DFT results

formula & space group & method & remark & highest optical phonon frequency at Γ [cm-1] \\
\hline
Sc3GaAl2N6 & P-3m1 & PBEsol & without LO-TO splitting & 737 \\